First-principles data

Q: What does r2SCAN+D4 give for MgCaS$_2$ in P4/mmm, No. 123 ((001) in-plane biaxial strain of +3.6%)?
A: The energy relative to the unstrained cell is 24.44 meV/atom and the mean in-plane stress, positive in tension is 4.791 GPa.

Q: What does OFR2 give for ordered Ba$_2$Sn$_{0.5}$Si$_{0.5}$O$_4$ in Pm, No. 6?
A: The volume is 18.0 Å³ per atom.

Q: What does r2SCAN give for Zr2CoNi in P21/m (at 12 GPa) (remark: without LO-TO splitting)?
A: The top optical phonon is 255 cm⁻¹.

Q: What does mBEEF give for Cu$_3$Ir in P-6m2, No. 187?
A: The energy of formation is 0.07 eV per atom.